Computed values

According to r²SCAN+rVV10//rev-vdW-DF2, the reaction Ru(EtCp)* + H* → Ru* + EtCpH* on Ru(10-15) (EtCpH: 1-ethylcyclopentadiene) (remark: the same calculation in rev-vdW-DF2 missed its lab check; the saddle is only one stage's, and another may be higher; DFT didn't follow the whole path) has an E_act vs. separately adsorbed reactants of 2.06 eV.